alpha-quartz silicon dioxide, H interstitial complexed with a Sn-for-Si substitution, charge +1, atom: Sn with 4 O at 1.89 to 2.09 Å, part of the defect
functional: r2SCAN ΔSCF
remark: such values missed their lab check, which had only other elements
Sn 3d XPS chemical shift vs. Sn on the Si site (q = 0): 1.61 eV
initial-state Sn 3d binding-energy shift with respect to the Sn_Si defect with charge 0: 1.68 eV
Sn 3d XPS shift due to final-state effects (referenced to tin substituting for silicon in the 0 charge state): -0.07 eV

a-Al₂O₃/SnO(001) heterostructure, Sn atom (bonded to 4 O at 2.21 to 2.29 Å; 1.7 Å into the SnO from the interface) in a stack
functional: r2SCAN ΔSCF on HSE06+D3(BJ) geometries
remark: atoms' shifts narrowly missed their lab check; one small model of the interface
Sn 3d core-level shift with respect to the mean binding energy in the SnO interior: 0.12 eV

IGZO (#10), Sn-for-Ga substitution complexed with a Mg-for-Zn substitution, Ga and Zn ordered in rows, charge +1, atom: Sn with 5 O at 1.97 to 2.12 Å, part of the defect
functional: HSE06 ΔSCF on r2SCAN geometries
remark: such values missed their lab check, which had only other elements
Sn 3d XPS chemical shift vs. Sn on the Ga site (q = +1): 0.00 eV

rutile stannic oxide (#136), In-for-Sn substitution, charge -1, atom: Sn with 6 O at 2.03 to 2.08 Å, 3.2 Å from the defect
functional: r2SCAN ΔSCF
remark: such values missed their lab check, which had only other elements
Sn 3d BE shift vs. pristine crystal: -0.51 eV
initial-state component of the tin 3d XPS chemical shift, referenced to the defect-free host: -0.52 eV
final-state relaxation contribution to the Sn 3d BE shift from the perfect-lattice value: 0.01 eV

α-stannous oxide, H interstitial complexed with a H interstitial, charge 0, atom: Sn with 4 O at 2.20 Å, 2.3 Å from the defect
functional: HSE06 ΔSCF on r2SCAN geometries
remark: such values missed their lab check, which had only other elements
Sn 3d BE shift vs. pristine crystal: -0.14 eV

monoclinic HfO2 (P21/c), Sn on Hf's site, charge -2, atom: Sn with 7 O at 2.14 to 2.60 Å, part of the defect
functional: HSE06 ΔSCF on r2SCAN geometries
remark: such values missed their lab check, which had only other elements
Sn 3d XPS chemical shift vs. Sn on the Hf site (q = 0): -2.48 eV

silicon-I, substitutional Sn complexed with substitutional Se, charge 0, atom: Sn with 3 Si at 2.52 Å and 1 Se at 2.70 Å, part of the defect
functional: PBEsol ΔSCF on r2SCAN geometries
remark: such values missed their lab check, which had only other elements; one k-point can split like atoms by about 0.3 eV
Sn 3d XPS chemical shift vs. Sn on the Si site (q = 0): 0.43 eV

c-indium(III) oxide, Sn-for-In substitution complexed with a N-for-O substitution, charge 0, on the In site with 6 O at 2.18 Å, atom: Sn with 1 N at 2.07 Å and 5 O at 2.12 to 2.13 Å, part of the defect
functional: PBEsol ΔSCF on r2SCAN geometries
remark: such values missed their lab check, which had only other elements
Sn 3d XPS chemical shift vs. Sn on the In site (q = +1): -0.67 eV

diamond-cubic germanium (#227), substitutional Sn complexed with substitutional N, at the measured lattice, charge -1, atom: Sn with 1 N at 2.14 Å and 3 Ge at 2.66 Å, part of the defect
functional: r2SCAN ΔSCF
remark: such values missed their lab check, which had only other elements; one k-point can split like atoms by about 0.3 eV
Sn 3d XPS chemical shift vs. Sn on the Ge site (q = 0): 0.13 eV
initial-state Sn 3d binding-energy shift with respect to the Sn_Ge defect with charge 0: 0.09 eV
Sn 3d XPS shift due to final-state effects (referenced to tin substituting for germanium in the 0 charge state): 0.04 eV

wurtzite ZnO (P63mc), Sn on Zn's site next to Sn on Zn's site, charge +2, atom: Sn with 4 O at 2.02 to 2.15 Å, part of the defect
functional: PBEsol ΔSCF on r2SCAN geometries
remark: such values missed their lab check, which had only other elements; less sure, as charge may have moved towards the hole
Sn 3d XPS chemical shift vs. Sn on the Zn site (q = +2): -0.74 eV